Simulation summary

crystal & symmetry & case & theory & calculated E_gap [eV] & experiment \\
\hline
Al2O3 & Pnma & - & DFT-HSE06 & 5.26 & Al2O3 (phase not stated): band gap = 8.8 eV (direct) \\
ordered Ge0.2Si0.8 & I-4m2, #119 & at 1 gigapascals & GW (G0W0 from r²SCAN) & 1.13 & Ge0.2Si0.8 (alloy, amorphous): optical gap = 1.62 eV (film, hydrogenated (a-Si1-xGex:H), glow discharge) \\
Co2Ni3Ag & P4/mmm & +1.5% biaxial strain in the (001) plane, other dimensions held & DFT-HSE06 & 0.00 & - \\
ordered Ga0.75Al0.25P0.5Sb0.5 & Cmm2, #35 & uniaxial strain ∥ [001]: +3% & DFT-HSE06 & 0.85 & - \\
TiNbGeC & P-6m2, #187 & - & MS2 & 0.00 & - \\
Sr3LaFe4C4 & I4mm, #107 & in the Ca3LaFe4C4 lattice & optB86b-vdW+U & 0.00 & - \\
Li2LaAlO4 & I-42m & - & HSEsol & 6.49 & - \\
SrTiSi2O7 & Cmcm, #63 & uniaxial strain ∥ [001]: +0.75% & DFT-HSE06 & 5.81 & - \\